Calculations on Mn2Fe3Ga3 [C2/m] with DFT (r2SCAN) yield a magnetization M of 1.77 μ_B/atom. Calculations on Ba2Ge2Se5 [Pnma] with r²SCAN+rVV10 yield a magnetization M of 0.00 μ_B/atom. Calculations on La3Pd4Zn4 [Immm] with DFT (r2SCAN) yield a magnetization M of 0.00 μ_B/atom. With rev-vdW-DF2, we obtain for SbF5 [C2/c] a magnetization M of 0.00 μ_B/atom. With DFT (r2SCAN), we obtain for Ti5SiSb2 [I4/mcm] a magnetization M of 0.00 μ_B/atom. With r²SCAN+rVV10, we obtain for AgC6F5 [Cmcm] a magnetization M of 0.00 μ_B/atom. With DFT (r2SCAN), we obtain for Sc3AuN [Imma] a magnetization M of 0.00 μ_B/atom. With r²SCAN+rVV10, we obtain for BaPb3Te4 [Cmmm] a magnetization M of 0.00 μ_B/atom. With r²SCAN+rVV10, we obtain for LaNi4B [P6/mmm] a magnetization M of 0.00 μ_B/atom. With HSE06+D3, we obtain for K2ZrI6 [R-3] a magnetization M of 0.00 μ_B/atom. With DFT (r2SCAN), we obtain for La2Sn2O7 [P-1] a magnetization M of 0.00 μ_B/atom. With DFT (r2SCAN), we obtain for Hf3Tc2Ni [P4/mmm] a magnetization M of 0.00 μ_B/atom. Calculations on L12 HfAl3 [Pm-3m] with DFT (r2SCAN) yield a magnetization M of 0.00 μ_B/atom. With DFT (r2SCAN), we obtain for shandite-type Ni3Sn2S2 a magnetization M of 0.00 μ_B/atom. With hybrid DFT (HSE06), we obtain for Cu9SbAs2S12 [I-42m] a magnetization M of 0.00 μ_B/atom. Calculations on ZrNbC2 [R-3m] with DFT (r2SCAN) yield a magnetization M of 0.00 μ_B/atom. Calculations on PdNb2O6 [C2/c] with r²SCAN+U+rVV10 yield a magnetization M of 0.00 μ_B/atom. Calculations on Ho3Pd7Si4 [C2/m] with DFT (r2SCAN) (remark: 4f moments left out) yield a magnetization M of 0.00 μ_B/atom. With HSEsol, we obtain for cubic perovskite KTaO3 a magnetization M of 0.00 μ_B/atom. With HSE06+D3, we obtain for monoclinic Cu2GeS3 [Cc] a magnetization M of 0.00 μ_B/atom. Calculations on TiNb2AlC2 [P63/mmc] with DFT (r2SCAN) yield a magnetization M of 0.00 μ_B/atom. With DFT (r2SCAN), we obtain for BiTh2N2 [I4/mmm] a magnetization M of 0.00 μ_B/atom. With r²SCAN+rVV10, we obtain for PdAuIn2 [P-3m1] a magnetization M of 0.00 μ_B/atom. With DFT (r2SCAN), we obtain for CsV4S8 [C2] a magnetization M of 0.00 μ_B/atom.